Simulation summary

cubic Al₄Sb₃As (space group P4̄3m, no. 215), Al-site W, ordered phase of the alloy; r2SCAN+rVV10 with HSE06 band edges (remark: such peaks were too low in GaN); PL peak position for radiative hole capture by the 0 charge state: 0.60 eV
H-saturated Si(100)-2×1 (two H per dimer, one on each Si), band of the Si-H stretch of SiH bonded to three Si (the 2nd highest in wavenumber of 3 such; 2 modes per cell) at the reacting site after the step Si-H* + Ir(acac)3 → Si-Ir(acac)2* + Hacac, A_cell = 1.2 nm²; rev-vdW-DF2 (remark: the product may have lower forms); mean internuclear distance r of the bonds taking part in the stretch: 1.497 Å
single Mg atom adsorbed at the B step edge (triangular microfacet) of Cu(111); transition-state theory on RPBE with r2SCAN+rVV10's prefactor (remark: the same calculation in r2SCAN+rVV10 missed its lab check on barriers); single-path rate of adatom descent at the step via the hopping mechanism at 25 °C: 2.7e+06 s⁻¹; single-path rate of adatom descent at the step via the hopping mechanism at 100 °C: 4.3e+07 s⁻¹; single-path rate of adatom descent at the step via the hopping mechanism at 250 °C: 1e+09 s⁻¹; single-path rate of adatom descent at the step via the hopping mechanism at 400 °C: 5.7e+09 s⁻¹
single palladium adatom on a bare RuAl(110) surface; rev-vdW-DF2; minimum adatom–Al distance in the ground-state adsorption geometry: 2.43 Å; had at the global-minimum site (zero at the clean surface's outermost atom): 1.81 Å; Bader charge at the lowest-energy site: -0.77 e; size of the adatom's Hirshfeld spin moment at its lowest-energy binding site: 0.00 μB
solid Ce(dmap)4, molecular solid, space group P6122, 6 formula units in the primitive cell; r2SCAN-D4//rev-vdW-DF2 (remark: the same calculation in rev-vdW-DF2 missed its lab check on differences between like compounds); sublimation energy at 0 K without ZPE: 115.8 kJ mol⁻¹; sublimation enthalpy at 298 K from the static energy with a −2RT correction: 110.8 kJ mol⁻¹; D4 London dispersion contribution to the sublimation energy (no vibrations): 85.4 kJ mol⁻¹
monoclinic hafnium oxide, complex formed by Hf-site Si and Hf-site Si, net magnetization 0 μB (q = -2), 1 μB (q = -3), metastable geometry for q = -2; HSE (remark: a lower electronic state was found; one charge is never the lowest (negative U); the pair isn't bound at some charges; one vibration describes it poorly; such barriers missed their lab check, and real ones can be far lower); electron capture barrier Eb (classical, CCD, initial charge state q = -2): 0.66 eV
Ir(CH₂CHCH₂)₃(ads) → Ir(CH₂CHCH₂)₂(CH₂CCH₂)(ads) + H(ads) on Ir(111) at a NH precoverage of 3.7 nm⁻², lateral cell area: 1.61 nm²; rev-vdW-DF2 (remark: this method missed its lab check on clean surfaces' barriers; counts from the reactant's rearranged layer; the top may be too high, as its layer is in a higher form than the reactant's; the search may have missed a lower arrangement of the layer; the barrier may be too low, as DFT didn't follow the whole path; any barrier to entering the layer is left out); TS energy vs. gas-phase reactant: -0.42 eV
O₃ on an otherwise clean Au(111) surface, not dissociated, surface concentration 0.86E14 cm-2; rev-vdW-DF2 (remark: the real surface's reconstruction is left out); shortest bond length between an O atom of the adsorbate and an Au atom of the surface: 2.23 Å
Al-doped polar orthorhombic Hf₀.₇₅Zr₀.₂₅O₂ (Pca2₁) with Al on 6.25% of cation sites and charge-compensating vacancies on 1.56% of O sites, cell relaxed to zero stress, single Hf₂₃Zr₇Al₂O₆₃ SQS, all units switched together through Pbcm, oxygen penetrating the cation planes; HSE06 on r2SCAN+rVV10 geometries; calculated VBM–CBM gap (at the transition state): 4.92 eV
the reaction chd* → cyclo[CH2CHCHCHCHCH]* + H* on Mo(110) precovered with 3.6 PF3 per nm², 1.12 nm² cell, chd: 1,3-cyclohexadiene; harmonic transition-state theory on RPBE//rev-vdW-DF2 (remark: may be too fast, as any rise to the separated fragments isn't counted); log10 k_fwd (s⁻¹) at 200 °C: 9.6; log10 k_fwd (s⁻¹) at 300 °C: 10.3; log10 k_fwd (s⁻¹) at 400 °C: 10.8
aluminum nitride, complex formed by Al-site Li and N-site C, charge 0, spin 1/2, about Cs symmetry, nucleus: Al with 3 N at 1.87 to 1.89 Å and 1 C at 2.21 Å, 2.21 Å from the atom with the most spin, mean of 2 alike; PBEsol on HSE06 geometries (remark: this charge is never the stable one; the isotropic part lacks core polarization); ²⁷Al isotropic hyperfine coupling constant: 26.5 MHz; ²⁷Al anisotropic hyperfine constant b (A∥ = a + 2b): 8.48 MHz
orthorhombic iridium monosilicide (space group Pnma, no. 62), Si-site Cd, chemical-potential range limited by precipitation of the pure elements or by vacancies forming spontaneously, without other compounds as competing phases; PBEsol on r2SCAN geometries (remark: not checked against measurements); dissolution energy of Cd from bulk Cd (Ir-rich): 1.35 eV; dissolution energy of Cd from bulk Cd (Si-rich): 2.81 eV
MgZnO₂ (Pmc21) with H replacing 6.25% of the O atoms, i.e. 2.6×10²¹ H atoms per cm³, ordered alloy, periodic array of neutral dopants, site beside 2 Mg and 2 Zn, at the undoped r2SCAN lattice, site symmetry m, no spin-orbit coupling; HSE06 on r2SCAN geometries (remark: not checked against measurements; another form is close in energy, and other methods may prefer it); shift of the lowest VBM sublevel (doped − undoped): -0.539 eV; spectral weight in the lowest-energy level arising from valence band edge splitting: 9 %; energy shift upon doping of the second-lowest component of the split valence band maximum: -0.097 eV; second-lowest-sublevel spectral weight of the split valence band edge Ev: 70 %
otherwise clean GaN(101̄0) surface, reaction H* + H* → H2(g) (recombinative desorption) at two bonded surface atoms (B-H and N-H), lateral cell area of 1.32 nm²; transition-state theory on r2SCAN+rVV10 (remark: this method missed its lab check on barriers); base-10 logarithm of the barrier-crossing rate constant in s⁻¹ at 700 °C: 3.6; base-10 logarithm of the barrier-crossing rate constant in s⁻¹ at 900 °C: 5.3; base-10 logarithm of the barrier-crossing rate constant in s⁻¹ at 1100 °C: 6.5
fluorinated (0001)-oriented alpha-phase Al₂O₃, fluorine areal density 10.2×10¹⁴ cm⁻², reaction Al* + 3 F* + 2 CH3CN(g) → Al vacancy + AlF3(CH3CN)2(g) at a top Al atom (originally bonded to 3 F and 3 O), surface: rebuilt, cell area: 1.37 nm²; HSE06-D3(BJ)//r2SCAN+rVV10 (remark: not checked against measurements; the surface has many rebuilt forms, and lower ones may exist); net reaction energy per atom removed: 2.72 eV
hafnon (hafnium silicate), complex formed by a Si-on-Hf antisite and Si-site B, charge -2, spin 1/2, about Cs symmetry, nucleus: Si with 3 O at 1.75 to 1.80 Å, part of the defect and with the most spin; r2SCAN on HSE06 geometries; local spin population from Voronoi analysis: 0.611 electrons